DFT results

PBEsol+D3(BJ) gives GePbN2O (Cm) (remark: doubtful: it relaxed to a cell whose proportions differ from the given one's by over 8%) a formation energy of -0.04 eV per atom.